Within HSE06@PBE, a free-standing 2D crystal of MoSe2 (in-plane strain: -0.5%, biaxial) is found to have a calculated smallest direct gap of 2.154 eV.

rhombohedral WZr2SiO8 (space group R3m) (under uniaxial strain of +1.5% in the [0001] direction) was studied in r²SCAN (remark: doubtful: the average over energy may be far from the value at the Fermi level itself, and can even change the other way), where its density of states within about 0.4 eV of the Fermi level equals 0.338 states/eV per atom.

Within PBEsol, ScGaO3 (space group R32) is found to have a calculated band gap of 3.58 eV.

Within HSE06@PBE, PbZnSe2 (space group R3m) (on the lattice of PbCdSe2) is found to have a calculated band gap of 1.43 eV.

Mg2ZnS2Se (space group Cm) was studied in LDA, where its density equals 3.256 g/cm³, its mean distance to the nearest neighbour equals 2.368 Å, its lattice constant a equals 13.13 Å, its lattice constant b equals 3.933 Å, its lattice constant c equals 5.596 Å and its β of the conventional cell equals 114.9 °.

monoclinic Nb2MgO6 (space group P2/c) was studied in PBEsol, where its mean electron effective mass equals 4.09 electron masses.

CdZn3SeSTe2 (space group Cm) was studied in PBE0, where its calculated band gap equals 2.20 eV.

trigonal GaIn3Se3S (space group P3m1) (+2.4% strain along [11-20], no Poisson relaxation) was studied in PBE+D3(BJ), where its energy relative to the unstrained cell equals 3.313 meV/atom and its uniaxial stress, positive in tension equals 1.624 GPa.

Within PET-MAD-S 1.6+D3(BJ) (machine-learned potential), CaPbHfTiO6 (space group I-4) (+2% biaxial strain in the (110) plane) is found to have a volume of 12.7 Å³ per atom.

Within PBE, orthorhombic AlInSc2N4 (space group Cmmm) (remark: doubtful) is found to have a mean electronic relative permittivity of 10.11 and a long-wavelength refractive index (mean over directions) of 3.179.

Within HSE06, a sheet of BiScSTe2 (+2% biaxial strain in its plane) (remark: doubtful) is found to have an ionization potential of 6.47 eV.

trigonal CuSbSe2 (space group P3m1) was studied in PBE, where its density of states within about 0.2 eV of the Fermi level equals 0.403 states/eV per atom and its mean Fermi velocity equals 4.106 10⁵ m/s.

trigonal Fe2SeTe (space group P3m1) was studied in PBE, where its density of states within about 0.2 eV of the Fermi level equals 1.326 states/eV per atom, its mean Fermi velocity equals 1.170 10⁵ m/s and its largest spin moment on one atom equals 2.778 μB.

Within CHGNet 0.3.0 (machine-learned potential), Ni3AgAl4 (space group Cmmm) (-0.75% biaxial strain in the (001) plane) is found to have an energy relative to the unstrained cell of 0.576 meV/atom and a mean in-plane stress, positive in tension of -0.806 GPa.

Within PET-OMat-S (machine-learned potential), orthorhombic Ta6W (space group Fmmm) is found to have a volume of 17.9 Å³ per atom.

SrNbO3 (space group Pnma) (+3.6% shear strain between [010] and [100]) was studied in PBE, where its mean distance to the nearest neighbour equals 2.163 Å, its shortest distance from Sr to its first shell of neighbours equals 2.669 Å and its longest distance from Sr to its first shell of neighbours equals 3.167 Å.

Within PBEsol, orthorhombic SnCu3Ag3Sb (space group Pmm2) (under biaxial strain of +2% in the (001) plane) is found to have a longest distance from Ag to its first shell of neighbours of 3.003 Å and a strain normal to the (001) plane of -2.575 %.

rhombohedral graphite (C) (space group R-3m) (under biaxial strain of +2% in the (0001) plane) was studied in GFN1-xTB (tight binding), where its lowest optical phonon at the zone centre (negative if imaginary) equals 782.6 cm⁻¹.

Within CHGNet 0.3.0 (machine-learned potential), trigonal SiGe3 (space group P3m1) (under biaxial strain of +3% in the (0001) plane) is found to have a volume of 23.4 Å³ per atom.

rhombohedral Mo2VTaO11 (space group R3m) was studied in r2SCAN+rVV10 (remark: doubtful), where its hole mass (harmonic mean over directions) equals 2.589 m_e.

Within LDA, monoclinic AlCdS2Cl (space group P2/m) is found to have a hole mass (harmonic mean over directions) of 0.777 m_e.

Within CHGNet 0.3.0+D3(BJ) (machine-learned potential), rhombohedral Mg2SSe (space group R3m) is found to have an elastic constant C44 of 3.84 GPa, a Poisson's ratio (Hill average) of 0.446, a longitudinal speed of sound in a polycrystal of 4.279 km/s, a transverse speed of sound in a polycrystal of 1.335 km/s and an elastic Debye temperature of 157.0 K.

AlB3N4 (space group C2/m) was studied in r2SCAN+D3(BJ), where its calculated smallest direct gap equals 3.206 eV.

SnGeO4 (space group Cmmm) (+3.6% shear strain between [001] and [010]) was studied in PBEsol (remark: without LO-TO splitting), where its highest zone-center phonon frequency equals 774 cm⁻¹.

Within PET-OMat-S (machine-learned potential), TiPdGe2 (space group Pmn21) is found to have a lowest optical phonon at the zone centre (negative if imaginary) of 35.22 cm⁻¹.

Within r²SCAN, KHgCO3F (space group P-6m2) is found to have a formation energy of -1.59 eV per atom.

cubic CdMg (space group Pm-3m) was studied in LDA (remark: doubtful), where its mean Fermi velocity equals 12.50 10⁵ m/s.

Within PBE, monoclinic W2ZnMgO8 (space group P2) (under biaxial strain of +1% in the (001) plane) is found to have a hole mass (harmonic mean over directions) of 2.454 m_e, an energy relative to the unstrained cell of 1.290 meV/atom and a mean in-plane stress, positive in tension of 2.031 GPa.

orthorhombic SnSi2CGe2 (space group Imm2) (+2% (001) biaxial strain, out-of-plane dimension fixed) was studied in LDA (remark: doubtful: the k-mesh, or the interpolation on it, may be too coarse), where its density of states within about 0.2 eV of the Fermi level equals 0.216 states/eV per atom.

trigonal CoMgO2 (space group P3m1) was studied in vdW-DF-C09, where its net magnetic moment equals 0.73 μB per atom.

tetragonal Cd2Ni3Co3N2 (space group P-4m2) was studied in PBEsol, where its density of states within about 0.2 eV of the Fermi level equals 0.853 states/eV per atom, its spin polarisation near the Fermi level equals -52.09 %, its largest spin moment on one atom equals 1.031 μB and its energy relative to the Pmmm order equals 6.287 meV/atom.

Within PBEsol+SOC, orthorhombic Al6Cu6Lu (space group Immm) is found to have a density of states within about 0.4 eV of the Fermi level of 0.280 states/eV per atom.